Formula, Case, Method, Remark, Result
surface reaction Al(CH3)3Cl(ads) + Rh(PF3)2(ads) → Rh(CH3)(PF3)2(ads) + Al(CH3)2Cl(ads) on Rh(100), -, rev-vdW-DF2, "this method missed its lab check; a ligand is bound by another atom than usual; only an estimate, as no saddle converged", activation barrier from reactants adsorbed at infinite separation 0.60 eV
CH3OH* + I* → CH3O* + HI* on Mo(321) (5.4 I/nm² precoverage), slab area 1.11 × 10⁻¹⁴ cm² per cell, RPBE//rev-vdW-DF2, -, activation barrier from reactants adsorbed at infinite separation 0.54 eV; E_TS − E(separately adsorbed products) 0.69 eV